DFT results

According to transition-state theory on rev-vdW-DF2//r²SCAN+rVV10, the reaction BH* → B* + H* (decomposition of an adsorbed fragment; the group's H moves to a surface Si atom that is two bonds from its site) bridging the two atoms of one dimer (Si and Si) on otherwise clean Si$_{0.5}$Ge$_{0.5}$(001)-(2×1) coherently strained to Si (−2.0% strain) (2.36 nm² cell) (remark: r2SCAN+rVV10 missed its lab check on barriers; may be too high, as neighbouring dimers tilt alike at a saddle; one random arrangement of the alloy) has a log10(k/s⁻¹) at 400 °C of 2.9, a log10(k/s⁻¹) at 600 °C of 5.3, a log10(k/s⁻¹) at 800 °C of 6.7 and a log10(k/s⁻¹) at 1000 °C of 7.8.

At the PBEsol (partly with r²SCAN force constants) + T-matrix level, Se on O's site in wurtzite ZnO (P63mc) (neutral) (remark: not checked against measurements) shows a lowest resonant phonon-scattering frequency, sharp or broad, from the scattering phase shifts of 2.1 THz.

According to HSE06 ΔSCF, an O atom (bonded to 1 N at 1.54 Å and 2 Al at 1.77 to 1.84 Å; bonded to the added N; 5.1 Å into the amorphous Al2O3 from the interface) at an O vacancy with added N (charge +1; 5.3 Å into the amorphous Al2O3 from the interface) in a stack of amorphous Al$_2$O$_3$/amorphous InGaZn$_4$O$_7$ heterostructure (remark: atoms' shifts narrowly missed their lab check; one small model of the interface) has a core-level shift (CLS) of O 1s from its mean binding energy inside the pristine (defect-free) amorphous Al$_2$O$_3$ of 1.96 eV.

According to optB88-vdW//rev-vdW-DF2, the WO$_2$Cl$_2$ adsorbate on a tetragonal WSi$_2$(112) slab with Si termination and a pre-existing O adlayer of 12.9 atoms nm⁻² (1.24 nm² cell) (remark: the same calculation in rev-vdW-DF2 missed its lab check on clean surfaces; the surface itself rearranges; an adsorbed state may be short-lived; it may split as it lands; may include a further rebuilding of the surface; it binds differently on the clean surface) has an adsorption energy penalty vs. the clean surface (positive = weaker binding) of 1.72 eV.